formula  theory  remark  result
Cu self-diffusion along the Σ7 (111) twist grain boundary in fcc Cu  DFT (PBEsol)  the same calculation in r2SCAN missed its lab check  total activation energy for diffusion along [3-2-1] 1.51 eV; total activation energy for diffusion along [14-5] 1.51 eV; activation energy in the easiest direction minus the bulk value -0.56 eV
Mo self-diffusion along the Σ3 (112)[1-10] symmetric tilt grain boundary in bcc Mo  DFT (PBEsol)  the same calculation in r2SCAN missed its lab check  total activation energy for diffusion along [1-10] 3.95 eV; total activation energy for diffusion along [11-1] 3.74 eV